Calculated properties

Calculations on Y₄Ir₇Pb₆ in #229 (same cell size and shape as Y₄Ir₇Ge₆) with PBEsol yield a bulk modulus of 318 GPa. Experimentally, CuInTe2 (I-42d) has a bulk modulus of 36 GPa (chalcopyrite). With PET-MAD-S 1.6 (machine-learned potential), we obtain for CuInTe2 in I-42d a bulk modulus of 47 GPa. Calculations on CaLaPd₂As₂ in #164 with r2SCAN yield a density of states within about 0.2 eV of the Fermi energy of 0.255 states/eV per atom. Calculations on Mn2FeAs in F-43m (+3% biaxial strain in the (110) plane) with PBEsol (remark: doubtful) yield a crystal density of 8.633 g/cm³, an average nearest-neighbor distance of 2.416 Å, a shortest bond length from Fe to its first coordination sphere of 2.407 Å, a longest center-to-vertex distance in the Fe coordination polyhedron of 2.531 Å and an ε_zz (z normal to the (110) plane) of -2.548 %. With LDA, we obtain for ZnSc₂O in #166 a bulk modulus of 119 GPa. With PBEsol, we obtain for CoPt2Pd in P4/mmm (on the lattice of CoPt2Ni) a density of states within about 0.2 eV of the Fermi energy of 1.153 states/eV per atom, an average Fermi velocity of 3.741 10⁵ m/s, a spin polarisation in the vicinity of the Fermi level of -10.53 %, a highest spin magnetic moment among all atomic sites of 1.814 μB and an orbital magnetic moment of the most magnetic element of 0.044 μB. With PET-OMAD-S (machine-learned potential), we obtain for GeSi₁₃ in #8 a volume per atom of 20.2 Å3/atom. With r2SCAN, we obtain for VRuCoAg in #47 (remark: doubtful) a Poisson's ratio (Hill) of 0.288, a polycrystalline longitudinal sound velocity of 5.389 km/s, a S-wave velocity of the polycrystalline material of 2.939 km/s and a θ_D from the mean sound velocity of 406.5 K. With HSE06, we obtain for Fr₂AsOF₅ in #107 ([110] axis strained uniaxially by -1.6%) a computed electronic band gap of 5.18 eV. With rev-vdW-DF2, we obtain for RhMnSe₄ in #12 a crystal density of 6.680 g/cm³, an average nearest-neighbor distance of 2.471 Å, a lattice parameter a of 12.21 Å, a lattice parameter b of 3.608 Å, a cell length c of 6.172 Å and a lattice angle β of the conventional cell of 120.0 degrees. Calculations on Sn₄SbAs₂ in #1 with PBEsol yield a density of states within about 0.4 eV of the Fermi energy of 0.370 states/eV per atom. Calculations on Sc₂Te in #164 with r²SCAN+rVV10 yield a crystal density of 4.613 g/cm³, an average nearest-neighbor distance of 2.979 Å, a lattice parameter a of 3.805 Å, a cell length c of 18.73 Å and an avg. NN distance at the Te site (6 neighbors) of 2.903 Å.